crystal, symmetry, theory, volume [Å³ per atom]
Dy3Fe20As6, Fm-3m, DFT-PBE, 14.1